Simulation summary

1. amorphous SiO2 with 4.1 OH per nm², MoO2Cl2 adsorbed on a full inhibitor layer of (dimethylamino)trimethylsilane (bound by SiMe3(NMe2) + H* → SiC3H9* + C2H7N; 2.8 per nm²), 1.45 nm² cell: HSE06-D3(BJ)//r2SCAN+rVV10 (remark: not checked against measurements; one patch of a glass that a learned potential made; the slab has a lower form) molecular adsorption energy (negative if bound) -0.59 eV